When CrAl12(001) surface (Im-3, no. 204) (7.5 Å film) is calculated with DFT (LDA), the work function is 3.95 eV.